Simulation summary

r²SCAN predicts that YFeCoP2 (No. 119) has an electronic density of states at the Fermi level N(EF) of 0.44 per eV per atom.